{"compound": "gas-phase abstraction from WCl₅ by atomic hydrogen to form WCl₄ and HCl", "method": "collision theory for hard spheres 5 Å across", "remark": "not checked against measurements; no saddle was found, and the real rate may be far lower; a second search found a slower path, over a saddle", "log10 of an upper bound on the rate constant in cm³ molecule⁻¹ s⁻¹ (100 °C, high-pressure limit)": -8.7, "log10 of an upper bound on the rate constant in cm³ molecule⁻¹ s⁻¹ (200 °C, high-pressure limit)": -8.6, "log10 of an upper bound on the rate constant in cm³ molecule⁻¹ s⁻¹ (300 °C, high-pressure limit)": -8.6, "log10 of an upper bound on the rate constant in cm³ molecule⁻¹ s⁻¹ (400 °C, high-pressure limit)": -8.5}
{"compound": "the gas-phase protolysis IrCl(CO)3 + HCOOH → Ir(HCOO)(CO)3 + HCl", "method": "collision-limit rate theory on PBE0-D3(BJ)//ωB97X-D3(BJ)", "remark": "the same calculation in ωB97M-V missed its lab check on rates; no saddle was found, and the real rate may be far lower; a second search found a slower path, over a saddle", "log10 of an upper bound on the rate constant in cm³ molecule⁻¹ s⁻¹ (100 °C, high-pressure limit)": -17.1, "log10 of an upper bound on the rate constant in cm³ molecule⁻¹ s⁻¹ (200 °C, high-pressure limit)": -15.7, "log10 of an upper bound on the rate constant in cm³ molecule⁻¹ s⁻¹ (300 °C, high-pressure limit)": -14.8, "log10 of an upper bound on the rate constant in cm³ molecule⁻¹ s⁻¹ (400 °C, high-pressure limit)": -14.1}
{"compound": "the gas-phase ligand exchange MoI4 + Al(CH3)2Cl → MoClI3 + Al(CH3)2I", "method": "collision-limit rate theory on PW6B95-D3(BJ)//ωB97X-D3(BJ)", "remark": "not checked against measurements; no saddle was found, and the real rate may be far lower", "log10 of an upper bound on the rate constant in cm³ molecule⁻¹ s⁻¹ (100 °C, high-pressure limit)": -12.2, "log10 of an upper bound on the rate constant in cm³ molecule⁻¹ s⁻¹ (200 °C, high-pressure limit)": -11.4, "log10 of an upper bound on the rate constant in cm³ molecule⁻¹ s⁻¹ (300 °C, high-pressure limit)": -10.9, "log10 of an upper bound on the rate constant in cm³ molecule⁻¹ s⁻¹ (400 °C, high-pressure limit)": -10.6}
{"compound": "gas-phase formation of TaBr₄Cl and Al(CH₃)₂Br from TaBr₅ and Al(CH₃)₂Cl via ligand exchange", "method": "collision-limit rate theory on PBE0-D3(BJ)//ωB97X-D3(BJ)", "remark": "not checked against measurements; no saddle was found, and the real rate may be far lower", "log10 of an upper bound on the rate constant in cm³ molecule⁻¹ s⁻¹ (100 °C, high-pressure limit)": -9.7, "log10 of an upper bound on the rate constant in cm³ molecule⁻¹ s⁻¹ (200 °C, high-pressure limit)": -9.7, "log10 of an upper bound on the rate constant in cm³ molecule⁻¹ s⁻¹ (300 °C, high-pressure limit)": -9.6, "log10 of an upper bound on the rate constant in cm³ molecule⁻¹ s⁻¹ (400 °C, high-pressure limit)": -9.6}
{"compound": "the gas-phase insertion AlH(CH3)2 + SiCl2 → AlH(SiCl2CH3)(CH3)", "method": "collision theory for hard spheres 5 Å across", "remark": "not checked against measurements; no saddle was found, and the real rate may be far lower; may be far slower at low pressure", "log10 of an upper bound on the rate constant in cm³ molecule⁻¹ s⁻¹ (100 °C, high-pressure limit)": -9.4, "log10 of an upper bound on the rate constant in cm³ molecule⁻¹ s⁻¹ (200 °C, high-pressure limit)": -9.4, "log10 of an upper bound on the rate constant in cm³ molecule⁻¹ s⁻¹ (300 °C, high-pressure limit)": -9.3, "log10 of an upper bound on the rate constant in cm³ molecule⁻¹ s⁻¹ (400 °C, high-pressure limit)": -9.3}
{"compound": "gas-phase conversion of GaF₃ to Ga(CH₃O)F₂ via protonolysis by CH₃OH with release of HF", "method": "collision-limit rate theory on PBE0-D3(BJ)//ωB97X-D3(BJ)", "remark": "the same calculation in ωB97M-V missed its lab check on rates; no saddle was found, and the real rate may be far lower; the pair may be trapped as a complex", "log10 of an upper bound on the rate constant in cm³ molecule⁻¹ s⁻¹ (100 °C, high-pressure limit)": -11.7, "log10 of an upper bound on the rate constant in cm³ molecule⁻¹ s⁻¹ (200 °C, high-pressure limit)": -11.2, "log10 of an upper bound on the rate constant in cm³ molecule⁻¹ s⁻¹ (300 °C, high-pressure limit)": -10.8, "log10 of an upper bound on the rate constant in cm³ molecule⁻¹ s⁻¹ (400 °C, high-pressure limit)": -10.6}
{"compound": "bimolecular gas-phase insertion step SiH₂ + NbCl₅ → Nb(SiH₂Cl)Cl₄", "method": "collision theory for hard spheres 5 Å across", "remark": "not checked against measurements; no saddle was found, and the real rate may be far lower; one step's saddle wasn't found in DFT; may be far slower at low pressure", "log10 of an upper bound on the rate constant in cm³ molecule⁻¹ s⁻¹ (100 °C, high-pressure limit)": -9.4, "log10 of an upper bound on the rate constant in cm³ molecule⁻¹ s⁻¹ (200 °C, high-pressure limit)": -9.3, "log10 of an upper bound on the rate constant in cm³ molecule⁻¹ s⁻¹ (300 °C, high-pressure limit)": -9.3, "log10 of an upper bound on the rate constant in cm³ molecule⁻¹ s⁻¹ (400 °C, high-pressure limit)": -9.2}
{"compound": "gas-phase abstraction from TaCl₅ by atomic hydrogen to form TaCl₄ and HCl", "method": "collision theory for hard spheres 5 Å across", "remark": "not checked against measurements; no saddle was found, and the real rate may be far lower", "log10 of an upper bound on the rate constant in cm³ molecule⁻¹ s⁻¹ (100 °C, high-pressure limit)": -8.7, "log10 of an upper bound on the rate constant in cm³ molecule⁻¹ s⁻¹ (200 °C, high-pressure limit)": -8.6, "log10 of an upper bound on the rate constant in cm³ molecule⁻¹ s⁻¹ (300 °C, high-pressure limit)": -8.6, "log10 of an upper bound on the rate constant in cm³ molecule⁻¹ s⁻¹ (400 °C, high-pressure limit)": -8.5}
{"compound": "gas-phase formation of NbH(CH₃)₃Cl and BH₂Cl from Nb(CH₃)₃Cl₂ and BH₃ via ligand exchange", "method": "collision-limit rate theory on ωB97M-V//ωB97X-D3(BJ)", "remark": "not checked against measurements; no saddle was found, and the real rate may be far lower; the pair may be trapped as a complex", "log10 of an upper bound on the rate constant in cm³ molecule⁻¹ s⁻¹ (100 °C, high-pressure limit)": -16.9, "log10 of an upper bound on the rate constant in cm³ molecule⁻¹ s⁻¹ (200 °C, high-pressure limit)": -14.9, "log10 of an upper bound on the rate constant in cm³ molecule⁻¹ s⁻¹ (300 °C, high-pressure limit)": -13.6, "log10 of an upper bound on the rate constant in cm³ molecule⁻¹ s⁻¹ (400 °C, high-pressure limit)": -12.6}
{"compound": "gas-phase formation of TaH(CH₃O)₄ and AlH₂(CH₃O) from Ta(CH₃O)₅ and AlH₃ via ligand exchange", "method": "collision theory for hard spheres 5 Å across", "remark": "not checked against measurements; no saddle was found, and the real rate may be far lower; the pair may be trapped as a complex", "log10 of an upper bound on the rate constant in cm³ molecule⁻¹ s⁻¹ (100 °C, high-pressure limit)": -9.4, "log10 of an upper bound on the rate constant in cm³ molecule⁻¹ s⁻¹ (200 °C, high-pressure limit)": -9.3, "log10 of an upper bound on the rate constant in cm³ molecule⁻¹ s⁻¹ (300 °C, high-pressure limit)": -9.3, "log10 of an upper bound on the rate constant in cm³ molecule⁻¹ s⁻¹ (400 °C, high-pressure limit)": -9.3}
{"compound": "the gas-phase protolysis Al(CH3)2Cl + HN(CH3)2 → Al(N(CH3)2)(CH3)2 + HCl", "method": "collision-limit rate theory on CCSD(T)//ωB97X-D3(BJ)", "remark": "the same calculation in ωB97M-V missed its lab check on rates; no saddle was found, and the real rate may be far lower; the pair may be trapped as a complex", "log10 of an upper bound on the rate constant in cm³ molecule⁻¹ s⁻¹ (100 °C, high-pressure limit)": -21.0, "log10 of an upper bound on the rate constant in cm³ molecule⁻¹ s⁻¹ (200 °C, high-pressure limit)": -18.9, "log10 of an upper bound on the rate constant in cm³ molecule⁻¹ s⁻¹ (300 °C, high-pressure limit)": -17.4, "log10 of an upper bound on the rate constant in cm³ molecule⁻¹ s⁻¹ (400 °C, high-pressure limit)": -16.4}
{"compound": "gas-phase reaction CH3CH2OH + Si(O)(OSiH3)2 → Si(OH)(OSiH3)2(OCH2CH3)", "system": "second reactant: a molecular model of a silanone, which is an Si=O; surface modeled: silica", "method": "collision theory for hard spheres 5 Å across", "remark": "not checked against measurements; no saddle was found, and the real rate may be far lower", "log10 of an upper bound on the rate constant in cm³ molecule⁻¹ s⁻¹ (100 °C, high-pressure limit)": -9.4, "log10 of an upper bound on the rate constant in cm³ molecule⁻¹ s⁻¹ (200 °C, high-pressure limit)": -9.4, "log10 of an upper bound on the rate constant in cm³ molecule⁻¹ s⁻¹ (300 °C, high-pressure limit)": -9.3, "log10 of an upper bound on the rate constant in cm³ molecule⁻¹ s⁻¹ (400 °C, high-pressure limit)": -9.3}